Relaxed structures from a DFT study of Mo at the coincidence interface of Cu(111) with Si-terminated 3C-SiC(111)

They can include metastable forms and reference structures, such as a clean host or a free molecule. Learned potentials proposed many of the starting structures, and made any amorphous part.

A periodic cell (C36Cu90MoSi36), relaxed in r2SCAN with the first 31 atoms held:
163
Lattice="8.8487 2.1895 0 -6.3205 6.5684 0 0 0 24.6907" pbc="T T T"
Si -6.311 6.565 21.035
Si -2.102 2.193 21.056
Si 0.854 2.906 21.062
Si 3.801 3.646 21.059
Si -4.214 4.379 21.062
Si -1.255 5.106 21.078
Si 1.691 5.828 21.056
Si -3.354 7.295 21.056
Si -0.404 8.031 21.062
C 4.23 1.941 21.624
C 2.111 4.128 21.624
C 5.064 4.869 21.624
C 1.278 1.195 21.674
C 7.186 2.686 21.674
C -0.829 3.401 21.689
C -2.945 5.589 21.689
C 0.008 6.327 21.689
C 2.941 7.057 21.674
Cu 1.317 2.078 23.549
Cu -1.25 2.238 23.498
Cu 6.401 2.279 23.549
Cu -0.014 4.308 23.487
Cu -2.566 4.429 23.487
Cu -3.741 6.535 23.498
Cu 1.226 6.544 23.498
Cu -6.311 6.565 23.499
Cu -1.185 6.579 23.487
Cu 3.686 6.581 23.549
Cu 3.895 2.175 23.578
Cu 2.481 4.3 23.578
Cu 5.029 4.463 23.578
Cu -0.024 1.466 0.893
Cu 2.538 1.472 0.907
Cu 5.082 1.47 0.901
Cu 1.239 3.633 0.899
Cu -1.302 3.665 0.867
Cu 3.785 3.66 0.916
Cu 6.299 3.672 0.903
Cu -0.002 5.827 0.875
Cu 2.509 5.833 0.907
Cu -5.062 5.867 0.898
Cu -2.523 5.867 0.874
Cu 5.03 5.879 0.899
Cu 1.268 8.026 0.901
Cu -2.561 2.946 2.949
Cu -0.042 2.948 2.942
Cu -1.29 5.134 2.944
Cu 1.24 0.759 2.956
Cu 2.503 2.945 2.965
Cu 5.039 2.943 2.969
Cu 7.566 2.945 2.952
Cu -3.817 5.144 2.954
Cu 1.239 5.125 2.96
Cu 3.767 5.139 2.972
Cu -2.54 7.324 2.952
Cu -0.01 7.314 2.957
Cu 2.506 7.321 2.965
Cu -0.032 0.037 5.014
Cu -1.31 2.231 5.01
Cu 1.211 2.237 4.994
Cu 3.759 2.229 5.008
Cu 6.298 2.228 5.006
Cu -2.574 4.408 5.005
Cu -0.048 4.417 5.022
Cu 2.486 4.412 5.027
Cu 5.012 4.414 5.022
Cu -3.825 6.609 5.002
Cu -1.295 6.603 5.014
Cu 1.23 6.595 5.029
Cu 3.753 6.606 5.029
Cu 2.461 1.527 7.036
Cu -0.065 1.516 7.051
Cu 5.03 1.519 7.06
Cu -1.337 3.695 7.081
Cu 1.196 3.704 7.081
Cu 3.737 3.691 7.096
Cu 6.263 3.703 7.071
Cu -5.099 5.894 7.069
Cu -2.58 5.871 7.063
Cu -0.057 5.882 7.099
Cu 2.475 5.872 7.101
Cu 4.986 5.877 7.095
Cu 1.229 8.07 7.063
Cu 1.157 0.802 9.106
Cu -0.093 2.969 9.131
Cu 7.495 2.976 9.104
Cu 2.481 7.346 9.123
Cu -0.019 7.363 9.145
Cu -2.609 3.005 9.159
Cu 2.428 3.028 9.152
Cu 5.002 3.04 9.17
Cu -1.309 5.15 9.177
Cu -3.872 5.15 9.152
Cu 1.191 5.166 9.181
Cu 3.713 5.158 9.2
Mo -2.604 7.387 9.157
Cu 8.776 2.258 11.131
Cu -1.392 2.219 11.179
Cu 6.231 2.194 11.209
Cu 1.145 2.303 11.184
Cu 1.243 6.616 11.229
Cu -3.902 6.688 11.233
Cu 3.695 2.333 11.3
Cu -0.101 4.428 11.278
Cu -2.605 4.481 11.273
Cu -1.297 6.61 11.288
Cu 3.767 6.66 11.251
Cu 2.45 4.475 11.373
Cu 5 4.459 11.379
Si 0.856 2.921 13.449
Si -1.227 5.095 13.436
Si -6.277 6.549 13.449
Si -0.387 7.99 13.448
Si 3.813 3.63 13.46
Si 6.767 4.343 13.454
Si -4.161 4.359 13.453
Si 1.72 5.833 13.471
Si -3.353 7.287 13.486
C 1.286 1.215 14.116
C 4.244 1.922 14.107
C 7.198 2.646 14.108
C -0.828 3.388 14.112
C 2.129 4.125 14.118
C 5.086 4.843 14.115
C -2.911 5.585 14.116
C 0.034 6.302 14.135
C 2.994 7.038 14.113
Si 1.285 1.211 16.009
Si 4.237 1.931 16.013
Si 7.189 2.657 16.002
Si -0.824 3.393 16.007
Si 2.129 4.127 16.015
Si 5.08 4.85 16.012
Si -2.922 5.585 16.014
Si 0.028 6.31 16.018
Si 2.979 7.042 16.007
C -0.402 1.69 16.632
C 2.552 2.422 16.635
C 5.503 3.147 16.632
C -2.508 3.881 16.639
C 0.441 4.606 16.643
C 3.395 5.341 16.637
C -4.61 6.075 16.63
C -1.659 6.799 16.642
C 1.292 7.528 16.635
Si -0.405 1.695 18.523
Si 2.547 2.424 18.532
Si 5.496 3.154 18.53
Si -2.514 3.887 18.537
Si 0.436 4.609 18.538
Si 3.387 5.343 18.533
Si -4.617 6.075 18.523
Si -1.665 6.804 18.539
Si 1.283 7.533 18.524
C 3.809 3.641 19.146
C -6.304 6.561 19.145
C -2.086 2.184 19.152
C 0.857 2.903 19.156
C -4.203 4.377 19.155
C -1.248 5.1 19.171
C 1.697 5.833 19.154
C -3.355 7.286 19.153
C -0.397 8.022 19.156

A periodic cell (C36Cu90MoSi36), relaxed in r2SCAN with the first 31 atoms held:
163
Lattice="8.8487 2.1895 0 -6.3205 6.5684 0 0 0 24.6907" pbc="T T T"
Si -6.311 6.565 21.035
Si -2.102 2.193 21.056
Si 0.854 2.906 21.062
Si 3.801 3.646 21.059
Si -4.214 4.379 21.062
Si -1.255 5.106 21.078
Si 1.691 5.828 21.056
Si -3.354 7.295 21.056
Si -0.404 8.031 21.062
C 4.23 1.941 21.624
C 2.111 4.128 21.624
C 5.064 4.869 21.624
C 1.278 1.195 21.674
C 7.186 2.686 21.674
C -0.829 3.401 21.689
C -2.945 5.589 21.689
C 0.008 6.327 21.689
C 2.941 7.057 21.674
Cu 1.317 2.078 23.549
Cu -1.25 2.238 23.498
Cu 6.401 2.279 23.549
Cu -0.014 4.308 23.487
Cu -2.566 4.429 23.487
Cu -3.741 6.535 23.498
Cu 1.226 6.544 23.498
Cu -6.311 6.565 23.499
Cu -1.185 6.579 23.487
Cu 3.686 6.581 23.549
Cu 3.895 2.175 23.578
Cu 2.481 4.3 23.578
Cu 5.029 4.463 23.578
Cu -0.002 1.456 0.898
Cu 2.563 1.464 0.907
Cu 5.105 1.462 0.902
Cu 1.263 3.624 0.9
Cu -1.273 3.657 0.872
Cu 3.808 3.653 0.916
Cu 6.326 3.668 0.906
Cu 0.024 5.819 0.873
Cu 2.534 5.82 0.903
Cu -5.039 5.862 0.893
Cu -2.497 5.861 0.875
Cu 5.06 5.873 0.896
Cu 1.292 8.019 0.899
Cu 0.014 2.926 2.949
Cu -3.768 5.138 2.947
Cu -1.239 5.122 2.944
Cu 1.29 0.743 2.958
Cu -2.508 2.939 2.954
Cu 2.556 2.926 2.967
Cu 5.086 2.928 2.97
Cu 7.607 2.927 2.958
Cu 1.289 5.109 2.957
Cu 3.825 5.125 2.96
Cu -2.489 7.31 2.961
Cu 0.036 7.301 2.957
Cu 2.555 7.301 2.95
Cu -1.239 2.205 5.006
Cu 1.297 2.203 5.004
Cu 3.834 2.206 5.029
Cu 6.357 2.198 5.023
Cu -2.505 4.407 5.005
Cu 0.032 4.39 5.01
Cu 2.578 4.391 5.003
Cu 5.093 4.397 5.022
Cu -6.288 6.57 4.996
Cu -3.754 6.593 5.018
Cu -1.223 6.582 5.031
Cu 1.3 6.569 5.019
Cu 3.826 6.585 5.011
Cu 0.035 1.458 7.032
Cu 1.333 3.67 7.05
Cu 2.575 1.49 7.082
Cu 5.109 1.482 7.102
Cu -1.248 3.681 7.061
Cu 3.853 3.668 7.098
Cu 6.36 3.671 7.08
Cu 0.045 5.839 7.098
Cu 2.58 5.843 7.076
Cu -5.014 5.855 7.054
Cu -2.488 5.875 7.089
Cu 5.088 5.866 7.079
Cu 1.303 8.023 7.061
Cu 1.346 0.733 9.111
Cu -2.542 2.944 9.149
Mo 0.051 2.926 9.148
Cu 7.607 2.896 9.104
Cu -3.742 5.138 9.137
Cu 2.593 7.323 9.108
Cu 2.626 2.954 9.181
Cu 5.116 2.95 9.192
Cu 3.824 5.135 9.175
Cu -1.251 5.159 9.175
Cu 1.325 5.151 9.169
Cu 0.051 7.303 9.156
Cu -2.461 7.351 9.165
Cu 0.035 0.045 11.122
Cu -1.33 2.178 11.194
Cu 6.351 2.16 11.239
Cu 1.365 6.581 11.209
Cu 3.885 6.637 11.209
Cu -3.74 6.654 11.185
Cu 1.303 2.227 11.259
Cu -2.488 4.432 11.267
Cu 0.008 4.424 11.283
Cu 2.57 4.423 11.339
Cu -1.205 6.598 11.294
Cu 3.823 2.225 11.366
Cu 5.073 4.408 11.369
Si 2.939 0.737 13.446
Si 6.741 4.347 13.445
Si -1.257 5.11 13.432
Si 2.527 8.736 13.442
Si 0.837 2.931 13.492
Si 3.793 3.648 13.471
Si -4.18 4.37 13.453
Si 1.695 5.836 13.453
Si -0.426 7.997 13.47
C 1.252 1.215 14.107
C 4.213 1.939 14.115
C 7.163 2.65 14.116
C -0.852 3.399 14.105
C 2.109 4.135 14.125
C 5.065 4.856 14.119
C -2.94 5.604 14.111
C 0.009 6.309 14.132
C 2.971 7.042 14.107
Si 1.262 1.214 16.006
Si 4.216 1.941 16.015
Si 7.165 2.661 16.005
Si -0.843 3.4 16.008
Si 2.112 4.133 16.023
Si 5.062 4.857 16.014
Si -2.943 5.597 16.005
Si 0.007 6.317 16.017
Si 2.961 7.047 16.001
C -0.423 1.696 16.629
C 2.529 2.426 16.636
C 5.484 3.154 16.637
C -2.525 3.891 16.635
C 0.423 4.613 16.642
C 3.378 5.347 16.639
C -4.63 6.08 16.628
C -1.678 6.807 16.642
C 1.275 7.532 16.634
Si -0.417 1.698 18.523
Si 2.535 2.426 18.533
Si 5.485 3.159 18.532
Si -2.524 3.891 18.535
Si 0.426 4.613 18.539
Si 3.376 5.347 18.534
Si -4.628 6.079 18.522
Si -1.676 6.808 18.538
Si 1.273 7.535 18.524
C 3.799 3.644 19.147
C -6.313 6.564 19.144
C -2.096 2.188 19.152
C 0.846 2.906 19.155
C -4.212 4.381 19.154
C -1.258 5.104 19.17
C 1.688 5.836 19.154
C -3.365 7.288 19.153
C -0.406 8.025 19.156

A slab (C36Cu91MoSi36, net moment 7.6 μB), relaxed in r2SCAN with the first 31 atoms held:
164
Lattice="8.8487 2.1895 0 -6.3205 6.5684 0 0 0 35.41" pbc="T T F"
Si -2.102 2.193 14.074
Si 0.854 2.906 14.081
Si 3.801 3.646 14.077
Si -4.214 4.379 14.081
Si -1.255 5.105 14.096
Si 1.691 5.828 14.074
Si -6.311 6.565 14.053
Si -3.354 7.295 14.074
Si -0.404 8.031 14.081
C 4.23 1.941 14.643
C 2.111 4.127 14.643
C 5.064 4.869 14.643
C 1.278 1.195 14.693
C 7.186 2.686 14.693
C -0.829 3.401 14.708
C -2.944 5.589 14.708
C 0.008 6.327 14.708
C 2.941 7.057 14.693
Cu -1.25 2.238 16.516
Cu -0.014 4.308 16.505
Cu -2.566 4.429 16.505
Cu -3.741 6.535 16.516
Cu 1.226 6.544 16.516
Cu -6.311 6.565 16.517
Cu -1.185 6.579 16.505
Cu 1.317 2.078 16.568
Cu 3.895 2.175 16.596
Cu 6.401 2.278 16.568
Cu 2.481 4.3 16.596
Cu 5.029 4.463 16.596
Cu 3.686 6.581 16.568
Mo 2.115 4.13 4.902
Si 2.956 0.74 6.48
Si 0.832 2.899 6.525
Si 3.824 3.64 6.524
Si 6.751 4.368 6.493
Si -1.242 5.102 6.48
Si 1.689 5.857 6.519
Si 4.633 6.554 6.479
Si -0.407 8.029 6.493
Si 2.528 8.756 6.489
C 1.269 1.204 7.11
C 4.229 1.938 7.115
C 7.171 2.672 7.119
C -0.844 3.4 7.115
C 5.073 4.863 7.117
C -2.941 5.592 7.074
C 0.004 6.328 7.114
C 2.958 7.06 7.111
C 2.113 4.131 7.15
Si 1.272 1.21 9.02
Si 4.226 1.941 9.026
Si 7.171 2.672 9.022
Si -0.838 3.402 9.025
Si 2.115 4.131 9.034
Si 5.067 4.863 9.027
Si -2.94 5.592 9.004
Si 0.008 6.323 9.024
Si 2.958 7.054 9.02
C -0.412 1.699 9.637
C 2.536 2.427 9.637
C 5.488 3.159 9.642
C -2.521 3.894 9.638
C 0.428 4.618 9.642
C 3.378 5.35 9.637
C -4.623 6.078 9.629
C -1.678 6.805 9.637
C 1.273 7.538 9.637
Si -0.412 1.701 11.54
Si 2.538 2.428 11.548
Si 5.487 3.161 11.549
Si 3.378 5.349 11.548
Si -4.624 6.077 11.537
Si 1.272 7.537 11.54
Si -2.521 3.893 11.551
Si 0.429 4.616 11.553
Si -1.675 6.807 11.55
C -2.093 2.189 12.159
C 0.85 2.91 12.163
C 3.801 3.646 12.154
C -4.209 4.381 12.162
C -1.255 5.105 12.177
C 1.69 5.839 12.161
C -6.311 6.565 12.151
C -3.363 7.289 12.159
C -0.407 8.026 12.162
Cu -0.008 1.45 18.612
Cu 2.555 1.457 18.62
Cu 5.098 1.454 18.613
Cu -1.278 3.648 18.587
Cu 1.256 3.617 18.613
Cu 3.802 3.644 18.628
Cu 6.32 3.659 18.62
Cu 0.019 5.812 18.586
Cu 2.53 5.816 18.62
Cu -5.043 5.852 18.612
Cu -2.504 5.853 18.586
Cu 5.051 5.863 18.613
Cu 1.288 8.01 18.612
Cu 1.27 0.724 20.68
Cu -2.525 2.916 20.675
Cu -0.004 2.907 20.672
Cu 2.533 2.909 20.686
Cu 5.068 2.908 20.688
Cu 7.592 2.907 20.681
Cu -3.783 5.111 20.673
Cu -1.257 5.101 20.66
Cu 1.269 5.092 20.674
Cu 3.801 5.103 20.688
Cu -2.513 7.291 20.674
Cu 0.017 7.282 20.673
Cu 2.539 7.288 20.681
Cu -1.264 2.176 22.739
Cu 1.263 2.176 22.741
Cu 3.796 2.176 22.74
Cu 6.327 2.172 22.741
Cu -2.524 4.369 22.735
Cu 0 4.364 22.735
Cu 2.53 4.366 22.74
Cu 5.061 4.367 22.74
Cu -3.786 6.558 22.739
Cu -1.257 6.554 22.735
Cu 1.269 6.551 22.739
Cu 3.798 6.558 22.741
Cu 2.532 8.743 22.744
Cu -0.002 1.447 24.804
Cu 2.527 1.448 24.803
Cu 5.057 1.446 24.805
Cu -1.266 3.637 24.803
Cu 1.263 3.637 24.804
Cu 3.792 3.636 24.803
Cu 6.32 3.635 24.804
Cu -5.055 5.827 24.805
Cu -2.527 5.827 24.803
Cu 0.001 5.825 24.804
Cu 2.529 5.826 24.805
Cu 5.056 5.826 24.804
Cu 1.264 8.013 24.806
Cu 1.259 0.712 26.86
Cu -2.532 2.899 26.861
Cu -0.005 2.9 26.86
Cu 2.525 2.9 26.861
Cu 5.052 2.899 26.862
Cu 7.579 2.898 26.861
Cu -3.795 5.09 26.86
Cu -1.268 5.088 26.861
Cu 1.261 5.089 26.862
Cu 3.789 5.089 26.862
Cu -2.532 7.278 26.861
Cu -0.004 7.277 26.862
Cu 2.527 7.279 26.861
Cu -1.268 2.168 28.902
Cu 1.26 2.169 28.902
Cu 3.788 2.168 28.903
Cu 6.316 2.167 28.903
Cu -2.532 4.357 28.903
Cu -0.003 4.358 28.903
Cu 2.525 4.358 28.904
Cu 5.053 4.357 28.904
Cu -3.797 6.547 28.901
Cu -1.268 6.547 28.904
Cu 1.261 6.547 28.903
Cu 3.789 6.547 28.903
Cu 2.524 8.737 28.902

A slab (C36Cu90MoSi36, net moment 6.5 μB), relaxed in r2SCAN with the first 31 atoms held:
163
Lattice="8.8487 2.1895 0 -6.3205 6.5684 0 0 0 35.41" pbc="T T F"
Si -2.102 2.193 14.074
Si 0.854 2.906 14.081
Si 3.801 3.646 14.077
Si -4.214 4.379 14.081
Si -1.255 5.105 14.096
Si 1.691 5.828 14.074
Si -6.311 6.565 14.053
Si -3.354 7.295 14.074
Si -0.404 8.031 14.081
C 4.23 1.941 14.643
C 2.111 4.127 14.643
C 5.064 4.869 14.643
C 1.278 1.195 14.693
C 7.186 2.686 14.693
C -0.829 3.401 14.708
C -2.944 5.589 14.708
C 0.008 6.327 14.708
C 2.941 7.057 14.693
Cu -1.25 2.238 16.516
Cu -0.014 4.308 16.505
Cu -2.566 4.429 16.505
Cu -3.741 6.535 16.516
Cu 1.226 6.544 16.516
Cu -6.311 6.565 16.517
Cu -1.185 6.579 16.505
Cu 1.317 2.078 16.568
Cu 3.895 2.175 16.596
Cu 6.401 2.278 16.568
Cu 2.481 4.3 16.596
Cu 5.029 4.463 16.596
Cu 3.686 6.581 16.568
Si -2.099 2.188 6.505
Si 0.852 2.918 6.506
Si 3.802 3.646 6.504
Si -4.202 4.375 6.506
Si -1.255 5.105 6.501
Si 1.694 5.833 6.506
Si -6.311 6.565 6.502
Si -3.359 7.295 6.506
Si -0.413 8.023 6.506
C 1.274 1.213 7.11
C 4.223 1.943 7.118
C 7.172 2.673 7.11
C -0.834 3.403 7.114
C 2.116 4.132 7.118
C 5.066 4.863 7.118
C -2.939 5.592 7.114
C 0.009 6.321 7.114
C 2.959 7.051 7.11
Si 1.274 1.214 9.018
Si 4.224 1.943 9.024
Si 7.172 2.673 9.018
Si -0.834 3.403 9.023
Si 2.116 4.132 9.024
Si 5.065 4.863 9.024
Si -2.939 5.593 9.023
Si 0.009 6.321 9.023
Si 2.959 7.051 9.018
C -0.412 1.699 9.637
C 2.537 2.428 9.643
C 5.489 3.16 9.643
C -2.519 3.891 9.647
C 0.429 4.618 9.647
C 3.379 5.35 9.643
C -4.626 6.079 9.636
C -1.674 6.808 9.647
C 1.274 7.539 9.636
Si -0.412 1.7 11.539
Si 2.538 2.428 11.547
Si 5.488 3.161 11.547
Si 3.378 5.349 11.547
Si -4.625 6.078 11.539
Si 1.273 7.538 11.538
Si -2.52 3.892 11.553
Si 0.429 4.616 11.553
Si -1.673 6.808 11.553
C -2.092 2.188 12.164
C 0.85 2.909 12.166
C 3.801 3.646 12.157
C -4.21 4.381 12.166
C -1.255 5.105 12.182
C 1.69 5.839 12.164
C -6.311 6.565 12.155
C -3.363 7.289 12.164
C -0.405 8.026 12.166
Cu -0.008 1.449 18.612
Cu 2.555 1.457 18.621
Cu 5.097 1.455 18.613
Cu -1.28 3.649 18.586
Cu 1.256 3.617 18.613
Cu 3.8 3.644 18.63
Cu 6.319 3.659 18.621
Cu 0.017 5.813 18.587
Cu 2.528 5.813 18.618
Cu -5.046 5.853 18.61
Cu -2.505 5.853 18.588
Cu 5.054 5.864 18.611
Cu 1.286 8.012 18.614
Cu 1.269 0.725 20.681
Cu -2.525 2.917 20.675
Cu -0.005 2.907 20.67
Cu 2.531 2.91 20.688
Cu 5.065 2.907 20.69
Cu 7.589 2.908 20.682
Cu -3.788 5.116 20.668
Cu -1.257 5.102 20.66
Cu 1.266 5.094 20.674
Cu 3.803 5.106 20.683
Cu -2.511 7.291 20.677
Cu 0.016 7.286 20.675
Cu 2.537 7.285 20.676
Cu -1.265 2.18 22.74
Cu 1.259 2.179 22.743
Cu 3.793 2.178 22.746
Cu 6.325 2.177 22.746
Cu -2.531 4.375 22.727
Cu -0.001 4.365 22.736
Cu 2.534 4.371 22.733
Cu 5.063 4.37 22.74
Cu -3.789 6.564 22.74
Cu -1.258 6.556 22.741
Cu 1.266 6.551 22.739
Cu 3.797 6.562 22.738
Cu 2.529 8.741 22.736
Cu -0.008 1.44 24.807
Cu 5.056 1.449 24.811
Cu 2.522 1.454 24.811
Cu -1.273 3.647 24.804
Cu 1.273 3.641 24.807
Cu 3.801 3.639 24.803
Cu 6.323 3.64 24.811
Cu -5.057 5.829 24.798
Cu -2.533 5.838 24.803
Cu 0 5.821 24.811
Cu 2.531 5.829 24.797
Cu 5.054 5.832 24.797
Cu 1.259 8.007 24.805
Cu 1.291 0.695 26.88
Cu -2.572 2.892 26.879
Cu 2.565 2.912 26.886
Cu 5.063 2.901 26.871
Cu 7.565 2.869 26.883
Cu -3.791 5.087 26.857
Cu -1.291 5.127 26.884
Cu 1.269 5.136 26.88
Cu 3.779 5.098 26.857
Cu -2.533 7.297 26.87
Cu -0.014 7.277 26.87
Cu 2.535 7.294 26.857
Mo -0.007 2.908 26.992
Cu 3.805 2.169 28.935
Cu 6.303 2.165 28.934
Cu -2.534 4.366 28.917
Cu 2.53 4.369 28.919
Cu 5.033 4.359 28.918
Cu -3.779 6.542 28.916
Cu -1.269 6.572 28.934
Cu 1.267 6.578 28.917
Cu 3.791 6.555 28.9
Cu 2.526 8.74 28.916
Cu -1.298 2.16 29.032
Cu 1.289 2.157 29.03
Cu 0.002 4.403 29.029

A slab (C36Cu90MoSi36, net moment 7.6 μB), relaxed in r2SCAN with the first 31 atoms held:
163
Lattice="8.8487 2.1895 0 -6.3205 6.5684 0 0 0 35.41" pbc="T T F"
Si -2.102 2.193 14.074
Si 0.854 2.906 14.081
Si 3.801 3.646 14.077
Si -4.214 4.379 14.081
Si -1.255 5.105 14.096
Si 1.691 5.828 14.074
Si -6.311 6.565 14.053
Si -3.354 7.295 14.074
Si -0.404 8.031 14.081
C 4.23 1.941 14.643
C 2.111 4.127 14.643
C 5.064 4.869 14.643
C 1.278 1.195 14.693
C 7.186 2.686 14.693
C -0.829 3.401 14.708
C -2.944 5.589 14.708
C 0.008 6.327 14.708
C 2.941 7.057 14.693
Cu -1.25 2.238 16.516
Cu -0.014 4.308 16.505
Cu -2.566 4.429 16.505
Cu -3.741 6.535 16.516
Cu 1.226 6.544 16.516
Cu -6.311 6.565 16.517
Cu -1.185 6.579 16.505
Cu 1.317 2.078 16.568
Cu 3.895 2.175 16.596
Cu 6.401 2.278 16.568
Cu 2.481 4.3 16.596
Cu 5.029 4.463 16.596
Cu 3.686 6.581 16.568
Mo 4.225 1.943 4.902
Si 0.867 2.912 6.479
Si 3.795 3.668 6.523
Si -4.211 4.377 6.493
Si 6.74 4.366 6.48
Si -1.259 5.119 6.48
Si 1.701 5.839 6.493
Si -6.308 6.557 6.489
Si -3.378 7.279 6.52
Si -0.388 8.016 6.525
C 1.266 1.209 7.111
C 7.182 2.673 7.11
C -0.833 3.402 7.074
C 2.111 4.138 7.117
C 5.066 4.87 7.116
C -2.944 5.585 7.114
C 0.016 6.315 7.115
C 2.959 7.051 7.119
C 4.225 1.941 7.15
Si 1.271 1.211 9.02
Si 4.224 1.942 9.034
Si 7.175 2.672 9.02
Si -0.834 3.403 9.004
Si 2.114 4.134 9.027
Si 5.065 4.866 9.026
Si -2.941 5.59 9.024
Si 0.012 6.319 9.025
Si 2.959 7.051 9.022
C -0.413 1.702 9.629
C 2.537 2.427 9.637
C 5.489 3.159 9.637
C -2.516 3.889 9.637
C 0.427 4.615 9.638
C 3.379 5.35 9.642
C -4.626 6.079 9.637
C -1.675 6.807 9.642
C 1.273 7.538 9.637
Si -0.412 1.702 11.537
Si 2.538 2.428 11.548
Si 5.488 3.161 11.548
Si 3.378 5.348 11.549
Si -4.625 6.078 11.54
Si 1.272 7.538 11.54
Si -2.519 3.891 11.55
Si 0.428 4.615 11.551
Si -1.673 6.808 11.553
C -2.092 2.188 12.159
C 0.85 2.909 12.162
C 3.801 3.645 12.154
C -4.208 4.38 12.162
C -1.255 5.105 12.177
C 1.689 5.838 12.159
C -6.312 6.566 12.151
C -3.362 7.289 12.161
C -0.406 8.026 12.163
Cu -0.008 1.449 18.612
Cu 2.555 1.456 18.62
Cu 5.099 1.454 18.613
Cu -1.279 3.648 18.587
Cu 1.256 3.616 18.614
Cu 3.801 3.644 18.628
Cu 6.319 3.66 18.621
Cu 0.018 5.811 18.587
Cu 2.53 5.816 18.62
Cu -5.043 5.851 18.611
Cu -2.504 5.853 18.587
Cu 5.05 5.863 18.613
Cu 1.288 8.01 18.612
Cu 1.27 0.722 20.678
Cu -2.527 2.915 20.676
Cu -0.005 2.905 20.673
Cu 2.532 2.906 20.687
Cu 5.066 2.906 20.688
Cu 7.589 2.906 20.68
Cu -3.782 5.111 20.673
Cu -1.257 5.1 20.661
Cu 1.268 5.09 20.674
Cu 3.8 5.101 20.687
Cu -2.512 7.29 20.675
Cu 0.016 7.281 20.672
Cu 2.539 7.287 20.68
Cu -1.266 2.175 22.74
Cu 1.263 2.174 22.742
Cu 3.796 2.176 22.747
Cu 6.323 2.172 22.741
Cu -2.524 4.371 22.735
Cu 0.001 4.362 22.736
Cu 2.531 4.364 22.739
Cu 5.058 4.367 22.741
Cu 1.269 6.55 22.736
Cu -3.785 6.56 22.738
Cu -1.256 6.555 22.737
Cu 3.799 6.559 22.737
Cu 2.531 8.743 22.741
Cu -0.005 1.443 24.801
Cu 2.529 1.447 24.813
Cu 5.054 1.445 24.814
Cu -1.266 3.634 24.8
Cu 1.269 3.629 24.802
Cu 3.791 3.631 24.813
Cu 6.312 3.63 24.801
Cu -5.056 5.828 24.798
Cu -2.526 5.831 24.802
Cu 0.003 5.822 24.802
Cu 2.531 5.822 24.798
Cu 5.055 5.826 24.801
Cu 1.261 8.009 24.799
Cu -0.003 2.901 26.85
Cu 7.575 2.897 26.846
Cu -3.792 5.09 26.846
Cu 1.262 5.082 26.848
Cu 2.526 7.276 26.846
Cu 1.265 0.714 26.858
Cu -2.531 2.894 26.85
Cu 2.544 2.885 26.896
Cu 5.032 2.885 26.896
Cu -1.272 5.086 26.851
Cu 3.79 5.079 26.859
Cu -2.532 7.298 26.895
Cu -0.012 7.277 26.86
Cu -1.278 2.165 28.897
Cu 1.235 2.166 28.87
Cu 6.34 2.163 28.869
Cu 0 4.348 28.899
Cu -2.528 4.363 28.899
Cu 2.513 4.379 28.87
Cu 5.064 4.377 28.872
Cu -3.811 6.525 28.868
Cu -1.255 6.523 28.872
Cu 3.785 6.54 28.897
Cu 1.258 6.551 28.898
Cu 2.529 8.734 28.896
